O-terminated TiN(111) (a full O layer at the next N sites) with H on 1/3 of the O atoms, band of the Si-O stretch of O bonded to Si and three Ti (mixed with the symmetric Ti-O stretch of O bonded to Si and three Ti; one mode per cell) at the reacting site after the step O-H* + SiMe3(NMe2) → O-SiMe3* + HNMe2, in-plane cell area of 0.9 nm²; rev-vdW-DF2 (remark: an idealized termination; the product may have lower forms); average bond length for the stretching mode 1.739 Å
amorphous Al2O3 with 7.2 OH per nm², band of the Hf-Cl stretch of Cl bonded to Hf (one mode per cell) at the reacting site after the step O-H* + HfCl4 → O-HfCl3* + HCl, 1.1 nm² cell; rev-vdW-DF2 (remark: one small patch, and a learned potential made the glass; other bonds also changed, which the equation doesn't show; the product may have lower forms); average bond length for the stretching mode 2.364 Å
β-Si3N4(0001) with 6.0 NH2 and 6.0 NH per nm², band of the free N-H stretch of hydrogen-bonded NH2 bonded to Hf and Si (the higher in wavenumber of 2 such; one mode per cell) at the reacting site before the step N-H* + N-Hf(NH2)3* → (N)2Hf(NH2)2* + NH3 (earlier: HfCl4 binds at N-H and loses Cl as HCl, then NH3 replaces the grafted group's Cl with NH2, releasing HCl (three times)), 1.5 nm² cell; PBEsol; average bond length for the stretching mode 1.021 Å
La₂O₃(0001) (hexagonal, hydroxylated, 10.0 OH/nm²), band of the Hf-O stretch of OH bonded to Hf and two La (mixed with the skeletal bend at La bonded to eight O; one mode per cell) at the reacting site before the step O-HfCl3* + H2O → O-HfCl2(OH)* + HCl (earlier: HfCl4 binds at O-H and loses Cl as HCl), in-plane cell area of 1.2 nm²; PBEsol (remark: one of several forms of this termination); average bond length for the stretching mode 2.057 Å
α-cristobalite SiO2(101) with 4.9 single silanols per nm², band of the Si-O stretch of OH bonded to Si (mixed with the bend of OH bonded to Si; motion of the slab's own bonds; 6 modes per cell) at the reacting site before the step O-H* + SiMe3(NC4H8) → O-SiMe2(NC4H8)* + CH4, 1.6 nm² cell; PBEsol; average bond length for the stretching mode 1.641 Å
hydroxylated (001) face of monoclinic-phase HfO₂ with bridge-bonded OH at an areal density of 7.6 nm⁻², band of the O-H stretch of hydrogen-bonded OH bonded to two Hf (the lower in wavenumber of 2 such; one mode per cell) at the reacting site before the step O-H* + O-HfCl3* → (O)2HfCl2* + HCl (earlier: HfCl4 binds at O-H and loses Cl as HCl; one surface proton had also moved), in-plane cell area of 1.1 nm²; rev-vdW-DF2; average bond length for the stretching mode 1.008 Å
clean Ir(111) surface, band of the antisymmetric C-H stretch of CH3 bonded to Ir (2 modes per cell) at the reacting site after the step Pt(MeCp)Me3 → Pt(MeCp)Me2* + Me*, in-plane cell area of 1.0 nm²; r2SCAN+rVV10 (remark: other bonds also changed, which the equation doesn't show; the product may have lower forms); average bond length for the stretching mode 1.093 Å; longitudinal Cartesian force constant between the bonded atoms 29.9 eV/Å²
(NH₂ + H)/AlN(101̄0) at full coverage (one NH₂ atop each surface Al, one H atop each surface N), band of the antisymmetric N-H stretch of hydrogen-bonded NH2 bonded to Al (2 modes per cell) at the reacting site after the step N-H* + N-Hf(NH2)3* → (N)2Hf(NH2)2* + NH3 (earlier: HfCl4 binds at N-H and loses Cl as HCl, then NH3 replaces the grafted group's Cl with NH2, releasing HCl (three times)), in-plane cell area of 0.9 nm²; rev-vdW-DF2 (remark: the product may have lower forms); average bond length for the stretching mode 1.022 Å
clean Al(111) surface, band of the symmetric C-H stretch of CH3 bonded to N (2 modes per cell) at the reacting site before the step SiMe3* → SiMe2* + Me* (earlier: SiMe3(NMe2) dissociates at its bond to NMe2), in-plane cell area of 1.1 nm²; rev-vdW-DF2; average bond length for the stretching mode 1.106 Å
otherwise H-covered Si(001)-2×1, band of the Si-H stretch of SiH bonded to Ge and two Si (one mode per cell) at the reacting site after the step Ge2H6(g) → Ge2H5* + H* (at the two atoms of one dimer (bare Si and bare Ge)), 2.4 nm² cell; PBEsol (remark: the product may have lower forms); average bond length for the stretching mode 1.507 Å
clean Mo(110) surface, band of the symmetric Mo-C stretch of C bonded to three Mo and O (one mode per cell) at the reacting site after the step W(CO)6 → W(CO)5* + CO*, in-plane cell area of 1.1 nm²; rev-vdW-DF2 (remark: the product may have lower forms); average bond length for the stretching mode 2.109 Å
clean Rh(111) surface, band of the antisymmetric N-H stretch of NH2 bonded to N and Rh (one mode per cell) at the reacting site after the step N2H4 → NHNH2* + H* (N2H4 dissociates at a bond to H), in-plane cell area of 1.0 nm²; rev-vdW-DF2 (remark: the product may have lower forms); average bond length for the stretching mode 1.030 Å
bare rutile SnO2(110), band of the Mo-O stretch of O bonded to Mo and Sn (one mode per cell) at the reacting site after the step MoO2Cl2 → MoO2Cl* + Cl*, 1.3 nm² cell; r2SCAN+rVV10 (remark: the product may have lower forms); average bond length for the stretching mode 1.786 Å; longitudinal Cartesian force constant between the bonded atoms 27.1 eV/Å²
clean Ge(001)-(2×1) surface, band of the Ge-H stretch of GeH bonded to three Ge (one mode per cell) at the reacting site after the step SiH2Cl2(g) → SiHCl2* + H* (at the two atoms of one dimer (bare Ge and bare Ge)), in-plane cell area of 2.6 nm²; r2SCAN+rVV10 (remark: the product may have lower forms); average bond length for the stretching mode 1.544 Å; longitudinal Cartesian force constant between the bonded atoms 14.9 eV/Å²
ruthenium(0001) carrying a quarter monolayer of oxygen in hcp hollows, (2×2), band of the antisymmetric Ru-O stretch of O bonded to Al and three Ru (one mode per cell) at the reacting site after the step AlMe3 → AlMe2* + Me*, in-plane cell area of 1.0 nm²; rev-vdW-DF2 (remark: the product may have lower forms); average bond length for the stretching mode 2.128 Å